DFT results

Ba2CaTe3 (space group P-3m1) was studied in LDA, where its elastic Debye temperature θD equals 198.6 K.

PRbS₃ (space group Immm) was studied in PBEsol, where its elastic Debye temperature θD equals 156.0 K.

AlLiSe₄Zn₂ (space group I4̄2m) was studied in PBEsol, where its elastic Debye temperature θD equals 267.6 K.

O₆PbSb₂Sn (space group R3) was studied in HSE06, where its elastic Debye temperature θD equals 201.9 K.

Within SOGGA, La₂MgY (space group P4mm) is found to have an elastic Debye temperature θD of 214.1 K.

ordered Sn₀.₁Si₀.₉ (space group Imm2) was studied in PET-OMAD-S (machine-learned potential), where its elastic Debye temperature θD equals 460.5 K.

Within PBEsol, SSe₂TeZn₄ (space group P4̄m2) is found to have an elastic Debye temperature θD of 272.1 K.

In₂N₇Sc₃Y₂ (space group R3m) was studied in PBEsol, where its elastic Debye temperature θD equals 614.8 K.

CdBeZn2O4 (space group I-42m) was studied in PBEsol, where its elastic Debye temperature θD equals 429.1 K.

Within BEEF-vdW, AlBiO₂S (space group P4mm) is found to have an elastic Debye temperature θD of 376.8 K.

GaHf₄InNb₄ (space group Cmmm) was studied in PBEsol, where its elastic Debye temperature θD equals 263.7 K.

Measurements on GaN (P63mc) find a Debye temperature of 600 K (wurtzite). Within PBEsol, GaN is found to have an elastic Debye temperature θD of 618.1 K.

Within SOGGA, CsIrS₂ (space group R3̄m) is found to have an elastic Debye temperature θD of 295.7 K.

Within PBEsol, AgCd₂Ga (space group R3m) is found to have an elastic Debye temperature θD of 167.6 K.

Within HSE06, MgS₂Sc (space group R3̄m) is found to have an elastic Debye temperature θD of 548.9 K.

Within MACE-MPA-0 (machine-learned potential), Ba₂O₂Sb₂Te₃ (space group C2/m) is found to have an elastic Debye temperature θD of 188.0 K.